{"formula": "LaF3(0001)", "case": "reaction La(dmae)3* → La vacancy + La(dmae)3(g) (dmae = 2-dimethylaminoethoxide) at a top La atom (originally bonded to 9 F), 1.33 nm² surface cell", "xc": "rev-vdW-DF2//r2SCAN+rVV10", "remark": "not checked against measurements; a state may be metastable; crowded by its periodic images", "etch product desorption energy [eV]": 5.70}
{"formula": "initially bare InP(110), after adsorbing 24.5 O per nm²", "case": "removal of one surface atom as InO(g), 1.47 nm² cell", "xc": "rev-vdW-DF2//r2SCAN+rVV10", "remark": "not checked against measurements; a rebuilt layer, which a real surface needn't reach; an upper bound", "E_removal (easiest site found, any ligands from the surface) [eV]": 5.31}
{"formula": "(101)-oriented alpha-cristobalite SiO2 with 4.9 Q3 Si-OH surface sites per nm²", "case": "band of the Si-O stretch of OH bonded to Si (mixed with the motion of the slab's own bonds; bend of OH bonded to Si; the 2nd highest in wavenumber of 3 such; 2 modes per cell) at the reacting site after the step O-H* + Si(nPr)(OMe)3 → O-Si(OMe)3* + C3H8, cell area 1.6 nm²", "xc": "r2SCAN+rVV10", "remark": "such values missed their lab check in r2SCAN+rVV10; the product may have lower forms", "harmonic freq. (intensity-weighted avg.) [cm^-1]": 962, "harmonic frequency ω of the deuterated analog (D for H) [cm^-1]": 950}
{"formula": "clean Au(111)", "case": "ordered monolayer of the phosphonic acid C10H6F17O3P (R-PO(OH)2 → RPO3* + H2, R = 1H,1H,2H,2H-perfluorodecyl), Γ = 2.29 molecules nm⁻², 1/cell", "xc": "BEEF-vdW on rev-vdW-DF2 geometries", "remark": "this kind of calculation missed its lab check; such changes were mostly too negative; without the herringbone reconstruction", "ΔΦ [eV]": 1.87}
{"formula": "Sc filling a single Ni vacancy 0.7 Å beneath the δ-Ni2Si(100) surface with Ni termination", "case": "lattice constants ordered b < a < c, scandium displaced from the site upon relaxation", "xc": "r2SCAN+rVV10 on rescaled rev-vdW-DF2 geometries", "remark": "the same calculation in rev-vdW-DF2 missed its lab check on pure metals; run without spin, though it may be magnetic; reference state: a whole plane shifted sideways, so it may depend on the slab's size", "segregation energy ΔE_seg referenced to a like site 3.8 Å beneath the surface (negative values favour this site) [eV]": -1.24}
{"formula": "H-saturated Si(111) (one H per surface Si) after addition of 3.5 H/nm²", "case": "recoil ejection of H from the surface, individual trajectory of hydrogen recoiling perpendicularly outward from the very top of the slab, initial kinetic energy 4.112 eV, 1 H–Si bond to the surface, 0 K, 1.15 nm² cell", "xc": "r2SCAN molecular dynamics", "E_⊥(H) at t = 1.98 fs [eV]": 3.28, "E_⊥(H) at t = 4.35 fs [eV]": 1.88, "E_⊥(H) at t = 7.54 fs [eV]": 0.86, "E_⊥(H) at t = 11.76 fs [eV]": 0.44, "E_⊥(H) at t = 18.93 fs [eV]": 0.22}
{"formula": "amorphous multicomponent oxide with In, Ga and Zn cations in a mole ratio of 2:3:1", "case": "In atom (bonded to 5 O and 1 H; to 6 O without the defect; 2.14 Å from the defect) at an O vacancy holding two H (charge 0; as two H on metals; the missing O was bonded to 2 In and 2 Ga; nearest metals Ga at 2.2 Å, In at 2.3 Å, In at 2.4 Å, Ga at 2.5 Å and In at 3.4 Å)", "xc": "LAK on r2SCAN geometries", "remark": "such values missed their lab check, which had only other elements; a learned potential made the glass", "nuclear quadrupole interaction constant C_Q(¹¹⁵In) [MHz]": 158}
{"formula": "an extra B atom in amorphous Cu50Zr50", "case": "relaxed from the largest voids, mean over sites", "xc": "PBEsol on r2SCAN geometries", "remark": "not checked against measurements; a learned potential made the glass", "E_sol vs. bulk B [eV]": -0.71, "solution energy at the saddle point of the lowest-barrier hop, relative to bulk B [eV]": 0.16}
{"formula": "α-Al2O3", "sg": "R-3c, #167", "case": "vanadium on the aluminum site, charge q = 0, 2S = 2, n_def = 1×10²⁰ cm⁻³", "xc": "HSE06 (partly with r2SCAN force constants) + T-matrix and Boltzmann transport", "remark": "the same calculation in r2SCAN missed its lab check; leaves out scattering by the defect's spin or reorientation", "mode-averaged phonon-defect scattering rate at ν = 2 THz [ns⁻¹]": 0.14, "mode-averaged phonon-defect scattering rate at ν = 3 THz [ns⁻¹]": 0.76, "mode-averaged phonon-defect scattering rate at ν = 4 THz [ns⁻¹]": 2.9, "mode-averaged phonon-defect scattering rate at ν = 6 THz [ns⁻¹]": 32, "mode-averaged phonon-defect scattering rate at ν = 8 THz [ns⁻¹]": 68, "mode-averaged phonon-defect scattering rate at ν = 12 THz [ns⁻¹]": 62}
{"formula": "Ga2O3 in the amorphous state", "case": "Ga atom (neighbours O at 1.79, 1.88 and 1.88 Å; H at 1.62 Å; nearest metal Ga at 3.09 Å; 1.62 Å from the defect) at an O vacancy holding one H (charge +1; as H on metal; the missing O was bonded to 3 Ga; nearest metals Ga at 1.9 Å, Ga at 2.0 Å, Ga at 2.4 Å, Ga at 2.8 Å and Ga at 3.6 Å)", "xc": "LAK ΔSCF on r2SCAN geometries", "remark": "not checked against measurements; a learned potential made the glass; without the cell's charged background, about 0.2 eV higher per unit of positive charge", "Ga 2p BE shift vs. mean Ga BE of the defect-free film [eV]": 0.11}
{"formula": "Si2Cl6 adsorbed on Si-terminated IrSi(011) (axes b < a < c) precovered with 7.6 Cl per nm²", "case": "1.57 nm² cell", "xc": "rev-vdW-DF2", "chlorine–silicon bond length in the adsorbate [angstrom]": 2.05, "d(Si–Si) in the adsorbate [angstrom]": 2.34}
{"formula": "4H-SiC", "case": "scandium on the silicon site complexed with a vacancy on the carbon sublattice (Sc_Si–V_C), C_h–Si_k site pair, total magnetization 1 μ_B (q = 0) and 0 μ_B (q = -1)", "xc": "DFT (r2SCAN)", "remark": "the spin is unsure; such values missed their lab check", "E_rel (q = 0, from the q = -1 geometry) [eV]": 0.41, "Huang-Rhys parameter for charge state 0, from the relaxed geometry of charge state -1": 7.9, "ħω_eff, charge state q = 0, along the 0/-1 configuration coordinate [meV]": 44, "E_rel (q = -1, from the q = 0 geometry) [eV]": 0.38, "Huang-Rhys parameter for charge state -1, from the relaxed geometry of charge state 0": 7.3, "ħω_eff, charge state q = -1, along the 0/-1 configuration coordinate [meV]": 45}